Calculated properties

DFT (PBEsol) predicts that GeScSb3S7 (P3m1) has a calculated minimum direct energy gap of 0.644 eV. revTPSS gives ScGaCu2O4 (P-3m1) (fixed Cu2GaAlO4 cell) a calculated minimum direct energy gap of 1.971 eV. DFT-LDA predicts that a free-standing 2D crystal of ordered Hf0.5Zr0.5NI has a calculated minimum direct energy gap of 1.845 eV. DFT (PBE) predicts that Ga2S3 (R-3c) has a calculated minimum direct energy gap of 0.483 eV. In experiments on Ga2S3 (Cc), the band gap is 2.8 eV. GW (G0W0@PBE) predicts that ordered Si0.875Ge0.125 (P-43m) (+2.4% biaxial (001) strain at constant perpendicular cell length) has a calculated minimum direct energy gap of 0.803 eV. HSEsol predicts that a free-standing 2D crystal of GeSe has a calculated minimum direct energy gap of 1.343 eV. HSE06 hybrid DFT predicts that Al6P2As3Sb (Cm) has a calculated minimum direct energy gap of 1.817 eV. DFT (PBE) gives AlIn5P6 (Pm) a calculated minimum direct energy gap of 0.766 eV.